Task: estimate the r²SCAN+rVV10 and r²SCAN result for β-CsBiS2.
Answer: position of the strongest infrared absorption band 263 cm-1, intensity of the strongest IR band 336 km/mol, summed IR intensity ΣI_IR 1435 km/mol and highest infrared-active longitudinal optical mode frequency 326 cm-1

Task: estimate the r²SCAN+rVV10 and r²SCAN result for Bi4MgTe7 in P-3m1.
Answer: position of the strongest infrared absorption band 73 cm-1, intensity of the strongest IR band 1714 km/mol, summed IR intensity ΣI_IR 6101 km/mol and highest infrared-active longitudinal optical mode frequency 234 cm-1

Task: estimate the DFT-r2SCAN result for orthorhombic NaGe2N3 in #36.
Answer: position of the strongest infrared absorption band 668 cm-1, intensity of the strongest IR band 1160 km/mol, summed IR intensity ΣI_IR 5534 km/mol and highest infrared-active longitudinal optical mode frequency 996 cm-1

Task: estimate the DFT-r2SCAN result for Li-exchanged natrolite (Li2Al2Si3O10·2H2O).
Answer: position of the strongest infrared absorption band 957 cm-1, intensity of the strongest IR band 1315 km/mol, summed IR intensity ΣI_IR 15088 km/mol and highest infrared-active longitudinal optical mode frequency 3735 cm-1

Task: estimate the r²SCAN+U result for double perovskite Sr2CoNbO6 in #225.
Answer: position of the strongest infrared absorption band 583 cm-1, intensity of the strongest IR band 6812 km/mol, summed IR intensity ΣI_IR 13616 km/mol and highest infrared-active longitudinal optical mode frequency 779 cm-1

Q: What does DFT-r2SCAN give for monoclinic Zn2VO3(PO4) in #8?
A: The position of the strongest infrared absorption band is 821 cm-1, the intensity of the strongest IR band is 1768 km/mol, the summed IR intensity ΣI_IR is 10763 km/mol and the highest infrared-active longitudinal optical mode frequency is 1133 cm-1.

Q: What does r²SCAN+rVV10 and r²SCAN give for ε-InSe in P-6m2?
A: The position of the strongest infrared absorption band is 176 cm-1, the intensity of the strongest IR band is 221 km/mol, the summed IR intensity ΣI_IR is 270 km/mol and the highest infrared-active longitudinal optical mode frequency is 213 cm-1.

Task: estimate the r²SCAN+rVV10 and r²SCAN result for orthorhombic La3InSe6 in #36.
Answer: position of the strongest infrared absorption band 157 cm-1, intensity of the strongest IR band 303 km/mol, summed IR intensity ΣI_IR 2620 km/mol and highest infrared-active longitudinal optical mode frequency 238 cm-1